Simulation summary

clean TiN(100) surface, surface Ti atom (bonded to 5 N, and to 2 C of the adsorbate; 0.1 Å below the adsorbate-free surface's top heavy atom) beside intact adsorbed thiophene, coverage 0.86 per nm²; RPBE ΔSCF on r²SCAN+rVV10 geometries (remark: its lab check passed, but had no case like this); EB(Ti 2p3/2) − EB(substrate Ti 2p3/2): 0.12 eV
bare, unpassivated (001) surface of the C54 polymorph of TiSi2, surface Ti atom (bonded to 8 Si, and to N of the adsorbate; 0.1 Å below the adsorbate-free surface's top heavy atom) beside reacted NO (split into N (on Si and Ti) and O (on Si and Ti)), coverage 0.64 per nm²; RPBE ΔSCF on r²SCAN+rVV10 geometries (remark: its lab check passed, but had no case like this; the thin slab distorts; the surface is metastable, as it has a lower form; other products may be lower); EB(Ti 2p3/2) − EB(substrate Ti 2p3/2): 0.41 eV